Q: What does r2SCAN+U give for sodium lithium uranium iodide (NaLiUI₆) in P3̄1c?
A: The net spin moment is 0.0 μ_B/atom.

Task: estimate the r2SCAN+U result for Cl₅I₃Pu₃ in P6̄2m.
Answer: net spin moment 1.5 μ_B/atom

Task: estimate the r2SCAN+U result for Co₃F₁₁Li₄O in P1.
Answer: net spin moment 0.2 μ_B/atom

Task: estimate the r2SCAN meta-GGA result for V2Se3 in P21/m.
Answer: net spin moment 0.0 μ_B/atom

Q: What does r2SCAN+U give for sodium lithium plutonium bromide (NaLiPu₂Br₈) in P2/m?
A: The net spin moment is 0.0 μ_B/atom.

Task: estimate the r2SCAN meta-GGA result for hexagonal Fe₁₇Lu₂.
Answer: net spin moment 2.3 μ_B/atom
Measurements on Fe17Lu2 (P63/mmc) find a saturation moment per atom of 1.83 μB (Th2Ni17 type, 4.2 K).

Q: What does r2SCAN+U give for BiNiSc2O6 in R3?
A: The net spin moment is 0.0 μ_B/atom.

Q: What does r2SCAN+rVV10 give for Cs2Sr2NpS6 in C2/m?
A: The net spin moment is 0.0 μ_B/atom.

Task: estimate the r2SCAN+rVV10 result for cesium gadolinium telluride (CsGdTe₄) in P4/nbm.
Answer: net spin moment 0.0 μ_B/atom

Task: estimate the r2SCAN meta-GGA result for nickel rhodium boride (Ni₂RhB) in Cmcm.
Answer: net spin moment 0.1 μ_B/atom

Task: estimate the r2SCAN meta-GGA result for the La-Fe-Ga compound La₂FeGa₁₀ in I4/mmm.
Answer: net spin moment 0.0 μ_B/atom

Task: estimate the r2SCAN meta-GGA result for the V-Mo-Pd compound V₅Mo₄Pd in P4/mmm.
Answer: net spin moment 0.2 μ_B/atom

Q: What does r2SCAN meta-GGA give for Li4CaEuGe2 in Pmm2?
A: The net spin moment is 0.0 μ_B/atom.

Q: What does r2SCAN meta-GGA give for lanthanum tin oxide (La₄Sn₂O) in P2₁/m?
A: The net spin moment is 0.3 μ_B/atom.

Q: What does r2SCAN meta-GGA give for Eu3Os4Ge13 in Pm-3n?
A: The net spin moment is 0.0 μ_B/atom.

Task: estimate the r2SCAN+U result for NaU(SO₄)₂·H₂O in P3₂21.
Answer: net spin moment 0.2 μ_B/atom

Q: What does r2SCAN meta-GGA give for CoNi5Rh2 in Pbam?
A: The net spin moment is 1.0 μ_B/atom.

Q: What does r2SCAN+rVV10 give for barium indium zirconium telluride (Ba₂InZrTe₅) in Cmc2₁?
A: The net spin moment is 0.0 μ_B/atom.

Q: What does r2SCAN meta-GGA give for MnCu2Au5 in Pbam?
A: The net spin moment is 0.0 μ_B/atom.

Task: estimate the r2SCAN meta-GGA result for the Hf-Co-Ga compound Hf₂CoGa in P2₁/m.
Answer: net spin moment 0.0 μ_B/atom

Q: What does r2SCAN meta-GGA give for niobium selenide (Nb₂Se₃) in C2/m?
A: The net spin moment is 0.0 μ_B/atom.

Q: What does r2SCAN+rVV10 give for TlAgIrBr6 in P312?
A: The net spin moment is 0.1 μ_B/atom.

Task: estimate the r2SCAN meta-GGA result for the Zr-Co-In compound Zr₁₂Co₆In in Im3̄.
Answer: net spin moment 0.0 μ_B/atom

Task: estimate the r2SCAN+U result for lithium barium neptunium fluoride (LiBaNpF₈) in P1.
Answer: net spin moment 0.2 μ_B/atom